Calculated properties

amorphous In-Ga oxide (In:Ga = 1:5), Ga atom (bonded to 5 O at 1.84 to 1.99 Å), defect-free, quenched sample 7 by r2SCAN with semicore states (remark: such values missed their lab check; a learned potential made the glass) => ⁷¹Ga quadrupole coupling constant (C_Q) -11.9 MHz
a-GaZnO (Ga:Zn = 5:1), Ga atom (bonded to 4 O at 1.81 to 1.85 Å) (the highest in coupling of 3 such), pristine structure from quench run 6 by LAK on r2SCAN geometries (remark: such values missed their lab check; a learned potential made the glass; the sign means little, as η is near 1) => ⁷¹Ga quadrupole coupling constant (C_Q) 14.1 MHz